Calculated properties

K4BaP2Se (I4/mcm) was studied in r2SCAN+rVV10, where its holes' distance to the next band at their edge equals 0.02 eV, its electrons' least distance to the next band, among the states near their edge equals 0.77 eV, its holes' least distance to the next band, among the states near their edge equals 0.00 eV, its mean mass of the heavier carrier equals 0.56 mₑ and its contrast between the electrons' and the holes' directions equals 21.7.
monoclinic RuAsSe (P21/c, monoclinic) was studied in r2SCAN+rVV10, where its computed band gap equals 0.73 eV.